Computed values

1. CsBi2F7, (100) film, about 7 Å thick (on the ordered crystal's own axes), with Cl for the outermost F: HSEsol calculated minimum direct energy gap 4.614 eV
2. orthorhombic ordered GaP0.6As0.4 (100) surface (space group No. 44), 7.8-Å-thick slab: HSE calculated minimum direct energy gap 1.843 eV; vs lab value: GaP0.6As0.4 (alloy, F-43m): smallest direct gap = 2.16 eV (polycrystal, 1e+17 carriers per cm³, 300 K, electroreflectance)
3. cubic Cs2KRhF6 (110) surface (space group No. 225), 6.4-Å-thick slab: GGA-PBEsol calculated minimum direct energy gap 1.985 eV
4. La2Cu2GeSn (space group P-6m2), (11-20) surface, 4.4 Å film: r²SCAN+SOC calculated minimum direct energy gap 0.344 eV
5. orthorhombic Pb2CdS3 (001) surface (space group No. 63), 11.7-Å-thick slab: MS1 calculated minimum direct energy gap 1.887 eV
6. Y2OS2 (space group P21/c), (001) surface, 6.7 Å film: HSE calculated minimum direct energy gap 3.489 eV
7. K2HSBr (space group P21/m), (010) surface, 9.6 Å film: r²SCAN calculated minimum direct energy gap 3.731 eV
8. monoclinic RbNaCdO2 (001) surface (space group No. 15), 7.2-Å-thick slab: BEEF-vdW calculated minimum direct energy gap 1.243 eV
9. monoclinic HfZrTiS6 (space group No. 8), sheet, 1L: HSE06+D3 calculated minimum direct energy gap 1.545 eV
10. Ga6Se5S (space group Cm): HSE06+D3(BJ) calculated minimum direct energy gap 1.967 eV, harmonic mean of the directional hole effective masses 0.351 m_0
11. tetragonal Cs3TaO4 (100) surface (space group No. 121), 6.1-Å-thick slab: HSE12s calculated minimum direct energy gap 4.106 eV
12. orthorhombic Sc2Te3 (scandium(III) telluride) (space group No. 70): HSE calculated minimum direct energy gap 0.681 eV